Simulation summary

| Crystal | Space group | Case | Functional | Result |
|---|---|---|---|---|
| Co2Ni3Si10 | I4/mmm | Al_Si (site 3 of 3), dopant: Al, 10% | WC | density of states N(E) averaged over approximately E_F ± 0.4 eV 0.208 states/eV per atom |
| (10-10) Mn6Ge2P surface | P-62m | 10.9 Å thick | HSEsol | electron work function 4.33 eV |
| (100) ordered LaP0.8Sb0.2 surface | C2/m | 6.2 Å thick | r2SCAN+SOC | calculated E_g 0.00 eV |
| NdOBr | P4/nmm | - | MVS | largest local spin magnetic moment μ_spin 2.883 μ_B |